When LiNbO3-type ZnSnO3 [R3c] is calculated with r²SCAN, the average volume per atom is 11.3 Å³/atom.